Calculated properties

compound	symmetry	system	functional	remark	result
Mn3Pd20P6	Fm-3m	(100) face	DFT (r2SCAN)	-	work function 4.82 eV
Ba3GaO5	I4/mcm	-	DFT (r2SCAN)	-	volume 17.2 Å³/atom
Ag2ZnSiTe4	I-4	carriers: electrons	full matrix elements in PBEsol, on HSE06's bands	not converged	electron mobility from full matrix elements 1800 cm²/(V s)
Cd2Ge2AsP3	C2	-	r2SCAN+rVV10	-	lattice thermal conductivity in its best direction at 300 K by the Boltzmann equation in r2SCAN 10.91 W/(m K); rise in the lattice thermal conductivity in r2SCAN with dispersion forces at 300 K with one isotope of each element 2.47 %
ErIrGe2	Immm	-	r2SCAN, quasi-harmonic to first order	-	mean linear thermal expansion at 300 K by r2SCAN 8.7 10⁻⁶/K; mean linear thermal expansion from 300 to 1000 K by r2SCAN 9.0 10⁻⁶/K; mean Grüneisen parameter at 300 K by r2SCAN 1.66; thermal pressure coefficient at 300 K by r2SCAN 3.53 MPa/K
Sr2YTaO6	P21/c	-	Boltzmann equation in r2SCAN	-	share of the lattice thermal conductivity that is tunnelling between modes at 300 K by the Boltzmann equation in r2SCAN 15.68 %; ratio of the lattice thermal conductivity in r2SCAN at 300 K in the best direction to that in the worst 1.1; lattice thermal conductivity in r2SCAN at 300 K in the worst direction 3.04 W/(m K); mean width of the phonons, as a share of their frequency, in r2SCAN at 300 K 3.1 %; mean lattice thermal conductivity at 300 K by the Boltzmann equation in r2SCAN 3.15 W/(m K)
Rb3Ta(O2)4	I-42m	-	DFT (r2SCAN)	-	shear modulus 16 GPa; Young's modulus 41 GPa
Ca2In2S5	P-3m1	-	DD-RSH-CAM with spin-orbit coupling	-	theoretical excess of the least direct gap over the band gap by DD-RSH-CAM 0.00 eV
Li2Cu3	P-1	-	DFT (r2SCAN)	-	ratio of the second-greatest to the greatest of the three principal plasma energies 0.92; share of sunlight that a flat surface absorbs 25 %; plasmonic quality −ε1/ε2 at 1064 nm 1.60; reflectance at 1064 nm 84 %; contrast of the reflectance between polarisations at 1064 nm 19 points
Rb2TiCl4F2	C2/m	-	r2SCANh, of the electrons alone, at long wavelengths	-	birefringence 0.143; refractive index 1.612
Y3GaS6	Cmc21	temperature: 900, carriers: electrons, doping: 19	DFT (r2SCAN)	-	ratio of the best axis's peak power factor with electrons at 900 K by AMSET to the worst axis's at that doping 2.8; peak figure of merit with electrons at 900 K for an assumed lattice 0.49; electrons' deformation potential 2.1 eV; electronic permittivity, as AMSET was given it 6.0
1T-molybdenum disulfide	-	(10-11) face	r2SCAN+rVV10	perhaps lowered by a distortion	surface energy 0.35 J/m2